Calculated properties

Calculations on the reaction N-ZrCl3* + NH3 + NH3 → N-ZrCl2(NH2)* + NH3·HCl (co-reactant's ligand exchange; following N-H* + ZrCl4 → N-ZrCl3* + HCl; the grafted Zr is bonded to one N and three NH2 of the surface) on β-Si3N4(0001) with 6.0 NH2 and 6.0 NH per nm² (1.50 nm² cell) with rev-vdW-DF2//r²SCAN+rVV10 (remark: not checked against measurements) yield a co-adsorption energy of both molecules before reaction (negative if bound) of -0.87 eV and a reaction energy (from the separated reactants to the adsorbed products, before desorption) of -0.35 eV.

Calculations on the etch step (*NH)2(*O)Si(OH) + HF(g) + HF(g) → (*NH)(*O)SiF(OH) + *NH2 + HF(g) (HF breaking the Si-N back bond, with a second HF as the proton's relay) on a-Si2N2O slab carrying 1.7 NH2, 3.4 OH and 3.4 NH per nm² of surface (at the Si that starts bonded to O at 1.62, O at 1.66, N at 1.70 and N at 1.73 Å, whose 1.73 Å bond breaks, 1.18 nm² cell) with r²SCAN+rVV10 (remark: not checked against measurements; one patch of a glass that a learned potential made; one site of one small amorphous model; the surface is metastable, as it has a lower form) yield a co-adsorption energy of both molecules before reaction (negative if bound) of -1.78 eV.

Calculations on the etch step (*O)3Si(OSi(CH3)3) + HF(g) + H2O(g) → (*O)2SiF(OSi(CH3)3) + *OH + H2O(g) (HF breaking the Si-O back bond, with H2O as the proton's relay) on TMS-functionalized amorphous SiO2 with 2.1 O-TMS groups/nm² and 2.1 OH groups/nm² (at the Si that starts bonded to O at 1.59, O at 1.61, O at 1.65 and O at 1.65 Å, whose 1.61 Å bond breaks, 1.45 nm² cell) with r²SCAN+rVV10 (remark: not checked against measurements; one patch of a glass that a learned potential made; one site of one small amorphous model) yield a co-adsorption energy of both molecules before reaction (negative if bound) of -1.21 eV, a reaction energy (from the separated reactants to the separated products) of -0.25 eV, a reaction energy (from the separated reactants to the separated products, at the best site found) of -1.52 eV and a reaction energy (from the separated reactants to the adsorbed products, before desorption) of -0.74 eV.